hexagonal TiB2 in P6/mmm, No. 191, substitutional scandium impurity at the titanium site, element-rich limits at μi = μi(pure element) or where a vacancy formation energy reaches zero, other compounds neglected; r2SCAN meta-GGA (remark: not checked against measurements; may not be converged with the cell's size); solution energy (Ti-rich, Sc from bulk Sc) 0.58 eV; solution energy (B-rich, Sc from bulk Sc) -2.79 eV
reaction Ti(N(CH3)2)3(Cp)* + H* → Ti(N(CH3)2)3* + CpH* on N/Ti-terminated TiN(100); optB88-vdW//rev-vdW-DF2 (remark: the same calculation in rev-vdW-DF2 missed its lab check; the path may rise further; a lower path, on which other bonds change too, may exist; only an estimate, as no saddle converged); activation barrier from the separately adsorbed reactants 2.12 eV
antiparallel bilayer of Bi2Te3 sliding from AbCaB CbAcB to AbCaB AcBaC stacking, stacking order: bottom → top, anions: uppercase; rev-vdW-DF2 (remark: not checked against measurements); lattice constant (fixed at the lone layer's) 4.378 Å; change in the electrostatic potential step (vacuum above minus below) -118.9 mV; switchable 2D polarization (half the magnitude of the change in the vertical dipole per area) 0.527 pC/m; 2D elastic constant C11 of one layer 55.7 N/m; 2D elastic constant C12 of one layer 14.8 N/m
elementary step SiH2Cl2* → SiHCl2* + H* on the Co/Si-terminated CoSi(100) surface precovered by 0.6 iPr-dad nm⁻², 1.56 nm² cell, iPr-dad: 1,4-diisopropyl-1,4-diazabutadiene; rev-vdW-DF2 (remark: this method missed its lab check on clean surfaces' barriers); reverse activation barrier from the separately adsorbed products 0.41 eV; energy of the transition state relative to the gas-phase reactant -1.63 eV
amorphous In-Ga oxide (In:Ga = 1:2), O atom (bonded to 3 In and 1 Ga; 3.24 Å from the defect) at interstitial H (charge -1; as a hydroxyl; nearest metals In at 2.5 Å, In at 2.5 Å, Ga at 2.5 Å, Ga at 2.6 Å and In at 2.6 Å); HSE06 on r2SCAN geometries (remark: such values missed their lab check; a learned potential made the glass; metals trap two of the electrons, and in HSE06 such forms are almost never as stable as charge +1; the sign means little, as η is near 1); quadrupole coupling C_Q of ¹⁷O -3.73 MHz
uncovered (111) face of copper, surface Cu atom (bonded to 9 Cu, and to 2 C of the adsorbate; 0.1 Å above the adsorbate-free surface's top heavy atom; one of 2 alike) beside reacted LaCp3 (split into C10H10La (on Cu) and C5H5 (on Cu)), coverage 1.14 × 10¹⁴ cm⁻²; RPBE ΔSCF on r2SCAN+rVV10 geometries (remark: its lab check passed, but had no case like this; other products may be lower); core-level Cu 2p3/2 binding energy (from the Fermi level, calibrated to one measured line) 932.72 eV; core-level Cu 2p3/2 binding-energy shift (relative to the substrate's own line) -0.09 eV
reconstructed m-HfO2(001) (initially bare) with 2.8 per nm² of O→2 Cl substitutions, recoil ejection of HfCl2 from the surface, whole-group outward normal kick of HfCl2 (shared ligands counted), surface bonds 3 Hf-O + 2 Cl-Hf, Hf depth 2.27 Å below the highest atom, 1.06 nm² cell at 0 K; HSE06 on r2SCAN geometries (remark: not checked against measurements); frozen-atom removal energy (to take neutral HfCl2 far away with every atom frozen) 14.70 eV
α-Al2O3 in R-3c, Zn on Al's site next to Zn on Al's site, charge +1, spin 3/2, about C1 symmetry, nucleus: O with 3 Al at 1.88 to 2.01 Å and 1 Zn at 2.08 Å, 2.78 Å from the atom with the most spin; r2SCAN on HSE06 geometries (remark: the ground state is unsure; in a test radical the isotropic part was over 25% off the all-electron value); isotropic ¹⁷O hyperfine coupling a -15.0 MHz; axial ¹⁷O hyperfine coupling b (A∥ = a + 2b) -15.1 MHz